Simulation summary

TaOBr2 (space group No. 12) by r2SCAN+D4 -> mean atomic volume 23.1 Å³/atom
SiAs2S4 (space group C2) by r2SCAN+rVV10 -> bulk modulus 19 GPa
Pd5TlAs (space group P4/mmm), (112) surface by r²SCAN -> surface energy 1.17 J/m^2
In2Pb3S6 (space group No. 12) by r²SCAN -> optical permittivity ε_opt 10.05, lowest optical phonon frequency 30 cm⁻¹, highest Γ-point phonon frequency including LO–TO splitting 282 cm⁻¹, largest principal refractive index 3.25, average Born effective charge of In 4.72 e
Ag9Ti4C3 (space group No. 166), spin-orbit: if heavy by r²SCAN -> r2SCAN square-wire resistivity ρ (w = 8 nm, T = 300 K, any SOC correction included) 16.5 uOhm cm
Zr2Zn (space group I4/mmm) by GGA-PBEsol -> mean atomic volume 19.7 Å³/atom
Rh2CaO4 (space group No. 227), (100) facet by r²SCAN (remark: may be polar) -> surface energy 1.45 J/m^2
CmO2 (space group Fm-3m) by r2SCAN, at 300 K with vibrations -> V(300 K) from r2SCAN with phonon contributions 13.44 Å³/atom
CuTlO (space group No. 15) by r2SCAN+U -> volumetric mass density 8.05 g cm⁻³
Bi3BaO4SeI (space group No. 6), gap: HSE06, wavelength: 248, period: 100, width: 30, height: 200 by Meep, on r2SCAN with the gap of HSE06 -> wire-grid polarisation extinction ratio for 248 nm light 59.6 dB, transmittance of the wire-grid polariser at a wavelength of 248 nm 29 %
Sc2TcRu (space group Fm-3m) by r²SCAN -> E_f -0.27 eV per atom
Pd5Ba (space group No. 191), (11-21) facet by r²SCAN -> surface energy 1.24 J/m^2
PdCrNbO6 (space group P-421m) by HSE -> theoretical E_g^dir 1.51 eV
Sb3O5F4 (space group C2/c) by r2SCAN+rVV10 -> plasma frequency ω_p along a 2.38 eV, ω_p,b 2.60 eV, unscreened plasma frequency along c 1.66 eV, ω_p (maximum over directions) 2.60 eV
cubic boron arsenide by QSGW with the vertex -> fundamental gap from vertex-corrected quasiparticle self-consistent GW 2.13 eV, smallest direct gap in vertex-corrected quasiparticle self-consistent GW 4.37 eV [measured: band gap = 1.82 eV (zincblende), smallest direct gap = 4.12 eV (298 K, ellipsometry)]
nickel chromate (space group No. 63) by r2SCAN+U -> E_f -1.56 eV per atom
MoTi2C3 (space group No. 71) by r²SCAN -> mean atomic volume 10.1 Å³/atom
Cs2NaPt3RhTe6 (space group R-3m) by r2SCAN+rVV10 -> bulk modulus 35 GPa
MgPdSn (space group R-3m), (10-11) surface by r²SCAN -> surface energy 0.97 J/m^2
NbMgO3 (space group No. 148), (10-17) facet by r²SCAN -> ionisation energy 3.60 eV
Al4Li (space group No. 65) by r2SCAN, from the optical spectrum -> free-carrier plasma energy 8.50 eV
Ti6CoLaSr17Ge2O36 (space group No. 107) by r²SCAN -> mean atomic volume 13.4 Å³/atom
SnGaDy (space group No. 194), (10-14) facet by r²SCAN -> vacuum work function 3.95 eV
Pd4Mg4LiGeSb3 (space group No. 160), wavelength: 633, thickness: 10 by GGA-PBEsol -> absolute reflectance anisotropy between polarizations at 633 nm 4 points, a* minus b* in the CIE L*a*b* colour space 17